With LAK on r2SCAN geometries, we obtain for an In atom (with a share of the trapped electrons; neighbours O at 2.16, 2.17 and 2.22 Å; nearest metal In at 3.04 Å; 2.89 Å from the defect) at interstitial H (charge -1; as a hydroxyl; nearest metals Ga at 2.4 Å, Zn at 2.5 Å, In at 2.6 Å, In at 2.8 Å and In at 2.9 Å) in amorphous In-Ga-Zn-O (In:Ga:Zn = 3:1:1) (remark: such values missed their lab check, which had only other elements; a learned potential made the glass; it may ionize in a larger cell; metals trap two of the electrons, and in HSE06 such forms are almost never as stable as charge +1; includes a lasting rearrangement of the glass) a C_Q(¹¹⁵In) of -172 MHz and an EFG asymmetry parameter η of 0.75.